| crystal | symmetry | case | functional | remark | result |
|---|---|---|---|---|---|
| Ge2Te3 | P-31m | - | r²SCAN+rVV10 | - | V/N 33.6 Å3/atom |
| Ta₃N₄ | I4/mmm | - | r²SCAN+rVV10 | - | second-highest principal plasma energy divided by the highest 1; solar absorptivity of a planar surface 31 %; visible light transmittance of a film 10 nm thick 35 %; −Re(ε)/Im(ε) at a wavelength of 633 nm 0.52; reflectance R at λ = 633 nm 76 %; absolute reflectance anisotropy between polarizations at 633 nm 9 points |
| Mn₂RhO₆ | P4₂/mnm | - | Meep, on r²SCAN+U with the gap of HSE06 | - | wire-grid polarizer extinction ratio at 365 nm 24.2 dB; wire-grid polarizer transmittance at 365 nm 68 % |
| Rb₂CuZnSiAs₃ | Pm | (10-1) facet | r²SCAN+rVV10 | may be polar | surface energy γ 0.48 J m-2 |
| Cs2VSbO6 | Pnma | - | DFT-r2SCAN | - | formation energy per atom -2.18 eV/atom |
| Co₂BeSi | Fm-3m | - | DFT-r2SCAN | - | shear modulus G 137 GPa; E 346 GPa |
| α-germanium(II) sulfide | - | - | r²SCAN+D4 | - | interlayer sliding barrier 7.50 meV/Å^2; sliding barrier ΔE_slide (larger value if there are two inequivalent gaps) 7.50 meV/Å^2 |
| ZnBe₃Se₄ | R3m | - | DFT-HSE06 | - | formation energy per atom -0.88 eV/atom |
| Be₃SeS₂ | Cc | - | DFT-HSE06 | - | V/N 15.2 Å3/atom |
| Li₂MgGeTe₄ | I-4 | - | DFT-r2SCAN | - | formation energy per atom -0.73 eV/atom |
| V₂CCl₂ | P-3m1 | - | DFT-r2SCAN | - | V/N 15.2 Å3/atom |
| Mg7ZnO8 | P4/mmm | - | DFT-r2SCAN | - | theoretical density 4.03 g/cm3; cohesive energy Ec 5.05 eV/atom |
| divanadium pentoxide | P6/mmm | - | G0W0 from r²SCAN, with spin-orbit coupling where it matters, at 300 K | - | G0W0 electron density-of-states effective mass 3.70 m₀ |
| Y₅N₃F₄ | I4/mmm | - | r²SCAN+D4 | - | V/N 13.3 Å3/atom |
| HfZrPt₂Ge₂ | P-4m2 | - | DFT-r2SCAN | - | theoretical density 11.47 g/cm3; E_hull (compound itself excluded from the hull) 0 meV/atom; cohesive energy Ec 6.29 eV/atom |
| LiZnSn | F-43m | - | r²SCAN+rVV10 | - | magnetic moment 0.00 μB/atom |